Calculated properties

- F-terminated m-ZrO2(-111) (18.0 F nm⁻²), reaction Zr(NMe2)3* + F* → Zr vacancy + ZrF(NMe2)3(g) at a top Zr atom (originally bonded to 6 F; already out on the surface, 6.4 Å from its lattice site), rebuilt surface, 1.33 nm² simulation cell: r²SCAN+rVV10 (remark: not checked against measurements; the last uptake includes an O atom's return to its site; the surface has many rebuilt forms, and lower ones may exist; the surface is metastable, as it has a lower form) desorption energy of the etch product 2.88 eV
- 6-fold site of α-AlF3(01-12), reaction Al(CF3COO)3* → Al vacancy + Al(CF3COO)3(g) at a top Al atom (originally bonded to 6 F), periodic surface cell, 1.92 nm² in area: ωB97M-V//r²SCAN+rVV10 (remark: not checked against measurements; a state may be metastable) desorption energy of the etch product 5.88 eV
- GaF3(01-12) + 1 GaF3 unit, reaction Ga(NMe2)* + 2 F* → GaF2(NMe2)(g) at the added Ga atom (originally bonded to 6 F), periodic surface cell, 2.01 nm² in area: ωB97M-V//r²SCAN+rVV10 (remark: not checked against measurements; a state may be metastable) desorption energy of the etch product 3.44 eV